crystal & space group & case & method & remark & result \\
\hline
MnCoPd6 & P4/mmm, No. 123 & - & DFT-r2SCAN & - & N(E) within ~0.2 eV of EF 0.810 states/eV per atom; spin polarisation of the electronic states near the Fermi level -41.89 %; maximum local spin moment 4.130 μB \\
Pd2AuAgZn2 & P-6m2 & - & RPBE & - & N(E) within ~0.2 eV of EF 0.279 states/eV per atom \\
LiAgCuS2 & C2/m, No. 12 & in the LiAgCuSe2 lattice & DFT-PBEsol & - & N(E) within ~0.2 eV of EF 0.328 states/eV per atom \\
Pb4CCl4 & I4/mmm, No. 139 & - & DFT-r2SCAN & doubtful & N(E) within ~0.2 eV of EF 0.273 states/eV per atom \\